{"compound": "Cs5HF4", "space_group": "I4/m", "method": "PET-MAD-S 1.6 (machine-learned potential)", "E_form [eV atom⁻¹]": -2.35}
{"compound": "HgZnS₂", "space_group": "Pna2₁", "system": "(010) surface, 11.9 Å film", "method": "HSE06", "theoretical minimum direct energy gap [eV]": 2.323}
{"compound": "scheelite-type barium tungsten oxide", "space_group": "I4₁/a", "system": "ruthenium replacing tungsten, 25% Ru", "method": "PBEsol", "net magnetic moment of the simulation cell (spin only) [Bohr magnetons]": 2, "max. atomic spin moment ms [Bohr magnetons]": 0.863}
{"compound": "In₃Ga₃P₅As", "space_group": "P3m1", "system": "neutral phosphorus-site vacancy (site 4 of 5), 36-atom cell", "method": "PBEsol", "remark": "doubtful: the moment doesn't fit the electron count, so bands are partly filled on this k-mesh", "net magnetic moment of the simulation cell (spin only) [Bohr magnetons]": 0.865, "max. atomic spin moment ms [Bohr magnetons]": 0.090}
{"compound": "Nb₄GaGe", "space_group": "P4/mcc", "system": "(101) surface, 6.0 Å film", "method": "optB88-vdW", "remark": "doubtful: it includes the strain energy of another functional's geometry", "γ_surf [J/m^2]": 2.12}
{"compound": "NbMo8", "space_group": "I4/mmm", "method": "PET-OMAD-S (machine-learned potential)", "lowest zone-center optical phonon frequency (negative if imaginary) [1/cm]": 140.6}
{"compound": "rutile-type palladium difluoride", "method": "WC", "D(E) averaged from about 0.2 eV below to about 0.2 eV above EF [states/eV per atom]": 0.848}
{"compound": "MgIrGe", "space_group": "P4/nmm", "system": "(100) surface, 12.2 Å film", "method": "PBEsol", "D(E) averaged from about 0.2 eV below to about 0.2 eV above EF [states/eV per atom]": 0.567}
{"compound": "Ti₂V₂Ir", "space_group": "I4/mmm", "system": "(110) surface, 8.6 Å film", "method": "r2SCAN", "D(E) averaged from about 0.2 eV below to about 0.2 eV above EF [states/eV per atom]": 0.881}
{"compound": "MoP", "space_group": "P3m1", "system": "La substituting for Mo, 1 in 18", "method": "r²SCAN+rVV10+SOC", "D(E) averaged from about 0.4 eV below to about 0.4 eV above EF [states/eV per atom]": 0.414}
{"compound": "TlFeBr₄", "space_group": "Pnna", "system": "(001) surface, 5.1 Å film", "method": "r2SCAN", "remark": "not the ground state", "net magnetic moment μ [μB per atom]": 0.83}
{"compound": "Cu₄CdHgSn₂Te₈", "space_group": "Amm2", "method": "LDA", "remark": "doubtful: it includes the strain energy of another functional's geometry", "E_form [eV atom⁻¹]": -0.13}
{"compound": "BeZnGe₂N₄", "space_group": "I4̄", "system": "tin replacing germanium (site 2 of 2), 1 in 10", "method": "MS-B86bl", "remark": "doubtful: it includes the strain energy of another functional's geometry", "substitution energy E_sub [eV]": 1.24}
{"compound": "Sr₂ScNbO₆", "space_group": "C2/m", "system": "chlorine replacing oxygen (5-fold site), 1 in 24", "method": "PBEsol", "theoretical widest gap in the density of states around EF [eV]": 3.009, "theoretical gap between the highest occupied and lowest unoccupied levels [eV]": 0.000}
{"compound": "Ca4Cu2SO5", "space_group": "C2/m", "method": "r2SCAN", "theoretical VBM–CBM gap [eV]": 0.00}
{"compound": "HgTlCl", "system": "(100) film, about 9 Å thick (on the ordered crystal's own axes), with F for the outermost Cl", "method": "PBEsol", "⟨dNN⟩ [Å]": 2.743, "vertical distance between the top and bottom atoms [Å]": 6.740, "distance from a substituent to the closest unsubstituted atom of the slab [Å]": 2.342}
{"compound": "LiAgSO₄", "space_group": "I4̄", "system": "gold replacing silver, 1 in 5", "method": "HSE06", "theoretical widest gap in the density of states around EF [eV]": 4.397, "theoretical gap between the highest occupied and lowest unoccupied levels [eV]": 4.397}
{"compound": "Ti₆CuGa₂", "space_group": "P6̄2m", "system": "neutral titanium-site vacancy (13-fold site), 27-atom cell, from the pure elements", "method": "PET-OMat-S (machine-learned potential)", "E_form [eV]": 2.63}
{"compound": "MgIrPtZn", "space_group": "F4̄3m", "system": "palladium replacing platinum, 1 in 8", "method": "r2SCAN", "unit-cell edge length a [Å]": 6.112, "average distance from the impurity site to the 8 nearest atoms [Å]": 2.641, "ΔV_atom/V_atom [%]": -0.006}
{"compound": "HfSSe", "system": "neutral hafnium-site vacancy (next to 2 S and 4 Se) in a sheet, 36-atom cell", "method": "HISS+SOC", "electron affinity (EA) [eV]": 4.87}
{"compound": "Ir₂CoGa₄", "space_group": "R3̄m", "system": "rhodium replacing iridium, 1 in 8", "method": "r2SCAN", "substitution energy E_sub [eV]": -0.30}
{"compound": "FrK₂AgAu₂Bi₂", "space_group": "C2/m", "method": "PET-MAD-S 1.6 (machine-learned potential)", "mean atomic volume [Å3/atom]": 34.5}
{"compound": "SnGe₈Si₃", "space_group": "Cm", "system": "neutral silicon-site vacancy (next to 3 Ge and 1 Si), 24-atom cell, from the pure elements", "method": "r²SCAN+SOC", "remark": "doubtful: it includes the strain energy of another functional's geometry", "E_form [eV]": 1.78}
{"compound": "CaTi2O4", "space_group": "Cmcm", "system": "Ba substituting for Ca, 1 in 6", "method": "r2SCAN", "remark": "doubtful", "substitution energy E_sub [eV]": 2.04}